formula; symmetry; case; functional; result
Ge2CSi7; P1; Al substituting for Ge (site 2 of 2), 1 in 8; DFT (r2SCAN); "length of lattice vector a 3.680 Å; unit cell dimension b 5.283 Å; length of lattice vector c 9.929 Å; average distance from the impurity site to the 4 nearest atoms 2.399 Å; ΔV/V (per-atom volumes) 0.281 %"
Sr2AlTaO6; C2/m; Pb substituting for Al, 1 in 4; DFT-PBEsol; "length of lattice vector a 9.729 Å; unit cell dimension b 5.593 Å; length of lattice vector c 5.633 Å; average distance from the impurity site to the 6 nearest atoms 2.183 Å; ΔV/V (per-atom volumes) 5.718 %"
AlNaTe2; Amm2, no. 38; -; PBE+D3(BJ); "length of lattice vector a 3.876 Å; unit cell dimension b 3.843 Å; length of lattice vector c 14.82 Å"
AsPPd; Cc, no. 9; silver at the palladium position (AgPd), 25% Ag-doped; DFT (LDA); "length of lattice vector a 6.908 Å; unit cell dimension b 6.070 Å; length of lattice vector c 6.048 Å; average distance from the impurity site to the 4 nearest atoms 2.448 Å; ΔV/V (per-atom volumes) 2.105 %"